DFT results

We ran LDA on LaFeCN in P4/nmm (at 10 GPa) and found that its density of states N(E) averaged over approximately E_F ± 0.2 eV is 0.383 states/eV per atom.